First-principles data

Within r2SCAN meta-GGA, BiSc2NbO8 (space group No. 65) is found to have a quadrupole coupling size (Sc) of 12.5 MHz, a highest NQR line (Sc) of 2.67 MHz, a field gradient Vzz (Nb) of 11.5 ×10²¹ V/m², a field gradient's asymmetry (Nb) of 0.66, a quadrupole coupling size (Nb) of 89.0 MHz and a highest NQR line (Nb) of 14.3 MHz.

RbKSb2S4 (space group No. 5) was studied in r2SCAN+rVV10, where its mean Bader charge (Rb) equals 0.81 e, its mean Bader charge (K) equals 0.83 e, its mean Bader charge (Sb) equals 1.19 e and its mean Bader charge (S) equals -1.00 e.

Within r2SCAN meta-GGA, FePd2 (space group No. 139) is found to have an interband ε2 (3 eV) of 13 and an interband ε2 (5 eV) of 5.2.

Within r2SCAN meta-GGA, AgZrTeO6 (space group No. 15) is found to have a sizes of spin moments (with spin-orbit coupling, Ag) of 0.46 μB.